First-principles data

We ran DFT-r2SCAN on Zr2Rh3Al (space group P63/mmc) and found that its plasma frequency is 3.61 eV, its rms Fermi velocity is 3.56 ×10⁵ m/s, its resistivity times mean free path is 14.4 ×10⁻¹⁶ Ω m², its lowest plasma frequency is 2.93 eV, its highest plasma frequency is 4.69 eV and its resistivity times mean free path along best axis is 9.26 ×10⁻¹⁶ Ω m².
When TlAsF6 (space group R-3) is calculated with DFT-r2SCAN, the mean Bader charge (Tl) is 0.96 e, the mean Bader charge (As) is 3.26 e and the mean Bader charge (F) is -0.70 e.
We ran DFT-r2SCAN on LaCu6Ga4 (space group P-6m2) and found that its reflectance (450 nm) is 49 %, its reflectance (550 nm) is 62 %, its reflectance (633 nm) is 68 % and its reflectance (650 nm) is 69 %.
We ran DFT-r2SCAN on ZrRh4Si2 (space group Pnma) and found that its field gradient Vzz (Zr) is 3.85 ×10²¹ V/m², its field gradient's asymmetry (Zr) is 0.58, its quadrupole coupling size (Zr) is 16.4 MHz and its highest NQR line (Zr) is 4.65 MHz.
When KTl3Th2Te6 (space group C2/m) is calculated with r²SCAN+rVV10, the formation energy is -1.01 eV/atom.
We ran DFT-r2SCAN on BaSrGe2 (space group Pmc21) and found that its interband ε2 (0.5 eV) is 8.2, its interband ε2 (0.75 eV) is 9.7, its interband ε2 (1 eV) is 9.7, its interband ε2 (1.25 eV) is 9.0, its interband ε2 (1.5 eV) is 6.6 and its interband ε2 (2 eV) is 14.
We ran DFT-r2SCAN on TiPd2In2 (space group Pmmn) and found that its interband ε2 (3 eV) is 16 and its interband ε2 (5 eV) is 6.5.
We ran DFT-r2SCAN on Mg2Rh5B4 (space group Fmmm) and found that its electrons per atom (filled shells, Rh 4d) is 8.3, its band centre from the Fermi level (filled shells, Rh 4d) is -3.28 eV, its electrons per atom (filled shells, B 2p) is 2.4 and its band centre from the Fermi level (filled shells, B 2p) is -4.16 eV.
We ran DFT-r2SCAN on YPtGa4 (space group Cmcm) and found that its colour CIELAB (L*) is 83, its colour CIELAB (a*) is -1, its colour CIELAB (b*) is 2 and its colour CIELAB (C*) is 2.
We ran r²SCAN+U on ZnNi2AsO6 (space group P1) and found that its bulk modulus is 189 GPa.
We ran DFT-r2SCAN on SrCa(CO3)2 (space group Pmc21) and found that its electron density of states mass is 1.3 m_e, its effective density of conduction states at 300 K is 3.7e+19 per cm³, its distance to the next conduction band is 0.08 eV, its hole mass is 4.5 m_e, its hole density of states mass is 8.1 m_e and its effective density of valence states at 300 K is 5.8e+20 per cm³.
When Mg2(PO4)(OH) (space group Pnma) is calculated with DFT-r2SCAN, the electron density of states mass is 0.48 m_e, the effective density of conduction states at 300 K is 8.4e+18 per cm³, the distance to the next conduction band is 2.00 eV, the hole mass is 11 m_e, the hole density of states mass is 15 m_e and the effective density of valence states at 300 K is 1.4e+21 per cm³.
We ran DFT-r2SCAN on ScCo6Si4 (space group P-6m2) and found that its magnetisation is 0.023 T and its spin polarisation at Fermi level is -1 %.
When Y6BiAs3S2 (space group C2/m) is calculated with DFT-r2SCAN, the states at the Fermi level is 0.28 per eV per atom.
We ran DFT-r2SCAN on Li4HP5O15 (space group P-1) and found that its electron density of states mass is 0.58 m_e, its effective density of conduction states at 300 K is 1.1e+19 per cm³, its distance to the next conduction band is 1.15 eV, its hole mass is 21 m_e, its hole density of states mass is 19 m_e and its effective density of valence states at 300 K is 2.1e+21 per cm³.
When LaCu5Au7 (space group Imm2) is calculated with DFT-r2SCAN, the reflectance (450 nm) is 51 %, the reflectance (550 nm) is 59 %, the reflectance (633 nm) is 68 % and the reflectance (650 nm) is 69 %.